Calculated properties

- cubic CdS4Zn3 (P-43m): r2SCAN+SOC Δ_SO 0.056 eV, spin splitting of the valence band 0.00 meV, spin splitting of the conduction band 0.00 meV
- NaCa2AsO (P4/mmm): r2SCAN+SOC Δ_SO 0.23 eV, spin splitting of the valence band 0.00 meV, α (VB spin splitting) 0.00 eV Å, spin splitting of the conduction band 0.00 meV, SOC-induced spin-splitting parameter α (conduction band) 0.00 eV Å
- rhombohedral GaLi4S8Sc3 (R-3m): r2SCAN+SOC Δ_SO 0.097 eV, spin splitting of the valence band 0.00 meV, α (VB spin splitting) 0.00 eV Å, spin splitting of the conduction band 0.00 meV, SOC-induced spin-splitting parameter α (conduction band) 0.00 eV Å
- zincblende BePo (F-43m): r2SCAN+SOC Δ_SO 2.88 eV, spin splitting of the valence band 0.00 meV, spin splitting of the conduction band 0.00 meV
- Na2Ca3CeSe6 (C2/m): r2SCAN+SOC Δ_SO 0.28 eV, spin splitting of the valence band 0.00 meV, α (VB spin splitting) 0.00 eV Å, spin splitting of the conduction band 0.00 meV, SOC-induced spin-splitting parameter α (conduction band) 0.00 eV Å
- tetragonal AgAsLi2Se4 (I-4): r2SCAN+SOC Δ_SO 0.25 eV, spin splitting of the valence band 0.00 meV, spin splitting of the conduction band 5 meV, SOC-induced spin-splitting parameter α (conduction band) 0.10 eV Å
- HgCd3Se4 (P-43m): r2SCAN+SOC Δ_SO 0.32 eV, spin splitting of the valence band 3 meV, spin splitting of the conduction band 0.00 meV
- monoclinic Na2S6SnY2 (C2/m): r2SCAN+SOC Δ_SO 0.11 eV, spin splitting of the valence band 0.00 meV, α (VB spin splitting) 0.00 eV Å, spin splitting of the conduction band 0.00 meV, SOC-induced spin-splitting parameter α (conduction band) 0.00 eV Å
- monoclinic CdInLiSe3 (Cm): r2SCAN+SOC Δ_SO 0.37 eV, spin splitting of the valence band 0.00 meV, α (VB spin splitting) 0.11 eV Å, spin splitting of the conduction band 0.00 meV
- half-Heusler BiLuNi: r2SCAN+SOC Δ_SO 0.43 eV, spin splitting of the valence band 0.00 meV, spin splitting of the conduction band 22 meV, SOC-induced spin-splitting parameter α (conduction band) 0.40 eV Å
- cubic Cu3HfLiS4 (P-43m): r2SCAN+SOC Δ_SO 0.096 eV, spin splitting of the valence band 0.00 meV, spin splitting of the conduction band 0.00 meV
- rhombohedral AsSYZn (R-3m): r2SCAN+SOC Δ_SO 0.25 eV, spin splitting of the valence band 0.00 meV, α (VB spin splitting) 0.00 eV Å, spin splitting of the conduction band 0.00 meV, SOC-induced spin-splitting parameter α (conduction band) 0.00 eV Å